First-principles data

* monoclinic AlBa₂GeP (space group P2₁/m): PET-OMAD-S (machine-learned potential) lowest zone-centre optic mode frequency (negative when imaginary) 17.19 cm-1